MoInZnF6 (#149)
functional: r2SCAN+U
asymptotic Curie temperature: -1.2 K